DFT results

We ran HSE06 on Si at the Hf position next to Zr at the Hf position in o-hafnia (Pca21, no. 29) (charge +1, spin 1/2, about C1 symmetry, nucleus: Hf with 7 O at 2.05 to 2.32 Å, 3.54 Å from the atom with the most spin) (remark: the electron may be partly the host's own; the isotropic part lacks core polarization) and found that its principal component of A(¹⁷⁷Hf) with the smallest absolute value is -4.80 MHz, its ¹⁷⁷Hf HFC principal value A_ii (second largest in magnitude) is -5.20 MHz and its hafnium-177 hyperfine interaction tensor eigenvalue farthest from zero is -5.40 MHz.